Simulation summary

With PBEsol on r²SCAN geometries, we obtain for interstitial C (1.3 Å outside the electrode's outer plane; nearest its centre are C at 0.0 Å, O at 1.3 Å and O at 1.3 Å) in a stack of monoclinic ZrO2(010) between TiN(001) electrodes with 5.5 more O per nm² (remark: atoms' shifts narrowly missed their lab check; one small model of the interface) an initial-state Ti 2p core-level shift (CLS) in binding energy due to the defect for a single atom at 2.7 Å from its centre (higher in value of 2 inequivalent sites there) of -0.31 eV, a defect-induced O 1s BE shift in the initial-state approximation (one atom, 2.8 Å from the defect center) of -0.09 eV, a defect-induced Ti 2p BE shift in the initial-state approximation (one atom, 2.9 Å from the defect center) of -0.30 eV, a defect-induced Zr 3d BE shift in the initial-state approximation (one atom, 2.9 Å from the defect center) of 0.13 eV, a defect-induced N 1s BE shift in the initial-state approximation (one atom, 3.2 Å from the defect center) of -0.13 eV and a defect-induced Zr 3d BE shift in the initial-state approximation (one atom, 3.3 Å from the defect center) of 0.37 eV.

Calculations on interstitial H (1.8 Å into the orthorhombic Hf0.5Zr0.5O2 from the electrode's outer plane that the polarization points towards; nearest its centre are H at 0.0 Å, Ti at 1.8 Å and Zr at 2.0 Å) in a stack of TiN(111)/o-Hf₀.₅Zr₀.₅O₂/TiN(111) capacitor with PBEsol on r²SCAN geometries (remark: atoms' shifts narrowly missed their lab check; one small model of the interface; the stack's own moments are left out) yield a defect-induced Ti 2p BE shift in the initial-state approximation (one atom, 1.8 Å from the defect center) of 0.11 eV, a defect-induced Zr 3d BE shift in the initial-state approximation (one atom, 2.0 Å from the defect center) of 0.22 eV, a defect-induced Zr 3d BE shift in the initial-state approximation (one atom, 2.2 Å from the defect center) of 0.06 eV, a defect-induced O 1s BE shift in the initial-state approximation (one atom, 2.3 Å from the defect center) of -0.04 eV, a defect-induced O 1s BE shift in the initial-state approximation (one atom, 2.7 Å from the defect center) of -0.34 eV and a defect-induced O 1s BE shift in the initial-state approximation (one atom, 2.8 Å from the defect center) of -0.13 eV.